Simulation summary

[rev-vdW-DF2] Pt in place of one Al atom in the top plane of the Al/Ru-terminated RuAl(110) surface (remark: this method missed its lab check on pure metals): substitution energy (Pt taken from solid Pt, Al returned to solid Al) = 1.42 eV, segregation energy (from the like site 4.2 Å deep, negative if this site is favored) = -0.29 eV
[ωB97X-D3(BJ)] gas-phase formation of SiH3Cl and AlH2Cl from SiH2Cl2 and AlH3 via ligand exchange: activation entropy at 298 K and 1 bar (from separated reactants, singlet path) = -144.6 J/(mol K), zero-point contribution to the activation enthalpy (from separated reactants, singlet path) = 11.4 kJ/mol
[rev-vdW-DF2] Al(Me-amd)(CH3) adsorbed on Cu(111), Me-amd: N,N'-dimethylacetamidinate (remark: this method missed its lab check): formation energy (against Al(s), CH4(g), NH3(g) and H2(g)) = 2.73 eV
[LAK on r²SCAN geometries] amorphous InGaZnO_x (In/Ga/Zn molar ratio 2/3/1), O atom (bonded to 1 In, 1 Ga and 1 Zn at 1.80 to 2.14 Å), pristine, quenched model 2 (remark: such values missed their lab check; a learned potential made the glass): quadrupole coupling C_Q of ¹⁷O = 4.53 MHz
[a mean-field microkinetic model on r²SCAN+rVV10//rev-vdW-DF2 (worse than guessing on published processes)] thermal ALD of MoSi2 on Si-terminated tetragonal MoSi2(112) from MoF6, then SiH3Cl, doses: 10 Pa for 2 s then 100 Pa for 10 s, with 5 s purges (remark: this model missed its lab check; some by-products' volatility is assumed; saturation is unsure, as dense layers rebuild the surface; no growth of MoSi2, with solid MoF3 favoured; that may be false, as this functional puts deposition too far uphill): net Mo growth per cycle (100 °C) = 0.00 atoms/nm², net Si growth per cycle (100 °C) = 0.00 atoms/nm²
[r²SCAN with HSE06 band edges] o-HfO2 (Pca2_1), Bi substitutional on Hf (Bi_Hf) (remark: spin-orbit coupling matters here, and is left out; the host's gap may be too narrow; this method missed its lab check): transition level above valence band (+1/-1) = 1.92 eV, transition level below conduction band (+1/-1) = 4.16 eV
[rev-vdW-DF2//r²SCAN+rVV10] clean Mo(100) surface after uptake of 30.3 F atoms/nm², reaction HF(g) → F(surface) + 1/2 H2(g), in-plane supercell area: 0.79 nm2 (remark: r2SCAN+rVV10 missed its lab check; a rebuilt layer, which a real surface needn't reach; its electronic state is in doubt; r2SCAN+rVV10's magnetism here may be an artefact): mean reaction energy (from zero up to this coverage) = -0.76 eV
[LAK on r²SCAN geometries] a-InGaO (In:Ga = 3:1), O atom (bonded to 2 In and 1 Ga; 2.35 Å from the defect) at an O vacancy holding one H (charge +1; as H on metal; the missing O was bonded to 3 In and 1 Ga; nearest metals Ga at 1.7 Å, In at 2.2 Å, In at 2.5 Å, Ga at 3.3 Å and In at 3.4 Å) (remark: such values missed their lab check; a learned potential made the glass): quadrupole coupling C_Q of ¹⁷O = 5.32 MHz
[rev-vdW-DF2] amorphous SiO2 with 4.1 OH per nm², band of the antisymmetric N-C stretch of CH3 bonded to N (mixed with the rock of CH3 bonded to N; one mode per cell) at the reacting site before the step O-H* + O-Hf(C5H5)(NMe2)2* → (O)2Hf(C5H5)(NMe2)* + HNMe2 (earlier: HfCp(NMe2)3 binds at O-H and loses NMe2 as HNMe2), 1.5 nm² cell (remark: one small patch, and a learned potential made the glass): mean length of the stretching bonds = 1.459 Å
[transition-state theory on rev-vdW-DF2//r²SCAN+rVV10] bare TiN(100), reaction MoO2Cl2 → MoO2Cl2* (between the inhibitors) at a full inhibitor layer of 1-hexyne (bound by BuCCH → C6H9* + ½ H2; 5.6 per nm²), less one molecule per cell,, 1.78 nm² cell, gas at 10 Pa (remark: not checked against measurements; from a constrained structure, not a true saddle; the top may be a constrained point on the way into the layer; with estimated vibrations): Arrhenius activation energy of the reaction from the adsorbed state (400 °C) = 0.44 eV, log10 of the rate constant of the reaction from the adsorbed state in s⁻¹ (400 °C) = 8.9, log10 of the reverse rate constant in s⁻¹ (400 °C) = -14.6, log10 of the reaction probability per collision (400 °C) = -4.5
[r²SCAN+rVV10//rev-vdW-DF2] cyclo[C(CHCH2)CHCHCHCH]_ad + O_ad → cyclo[C(CHCH)CHCHCHCH]_ad + OH_ad on the (111) surface of Ni (remark: the same calculation in rev-vdW-DF2 missed its lab check): activation barrier from the separately adsorbed reactants = 1.08 eV
[r²SCAN+rVV10] HfCl4 + bare WC(0001) (W-terminated) system, molecular adsorption, coverage 1.14 nm⁻² (remark: partly dissociated, with a bond stretched by over 18%; at best metastable, as a reacted form is lower in r2SCAN+rVV10): shortest bond from adsorbate Hf to surface W = 2.83 Å, shortest bond from adsorbate Cl to surface W = 2.56 Å, largest change in Hf-Cl bond length on adsorption = 0.516 Å
[B2GP-PLYP-D3(BJ)//ωB97X-D3(BJ)] reaction TeBr(g) → Te(g) + Br(g) (remark: not checked against measurements): bond dissociation energy at 0 K = 2.18 eV
[r²SCAN] amorphous In-Ga-Zn oxide (In:Ga:Zn = 2:1:2), O atom (bonded to 2 In and 2 Ga; 2.49 Å from the defect) at an O vacancy holding one H (charge +1; as H on metal; the missing O was bonded to 1 In and 2 Ga; nearest metals Ga at 2.1 Å, Ga at 2.4 Å, In at 2.7 Å, Zn at 3.2 Å and Zn at 3.2 Å) (remark: such values missed their lab check; a learned potential made the glass): quadrupole coupling C_Q of ¹⁷O = 3.99 MHz, field-gradient asymmetry η = 0.77
[r²SCAN+rVV10] SnO2(110) (rutile, fluorinated, 4.7 terminal + 4.7 bridging F per nm²) after 1:2 replacement of O by F at 4.7 O sites per nm², reaction O(surface) + F2(g) → 2 F(surface) + 1/2 O2(g), in-plane supercell area: 1.29 nm2 (remark: not checked against measurements; a rebuilt layer, which a real surface needn't reach; sensitive to the slab's thickness): mean reaction energy (from zero up to this coverage) = -3.47 eV
[HISS] intact Al–O bond near the amorphous Al2O3/amorphous InGaZn4O7 interface, 0.9 Å into the amorphous Al2O3 from interface 1, total charge 0, reaction: Al-O + H2 → Al-H + H-O (remark: one path at one site in one model; the reactants have a lower arrangement; not checked against measurements): energy of the initial state relative to the neutral site alone and H2 in the gas = 1.07 eV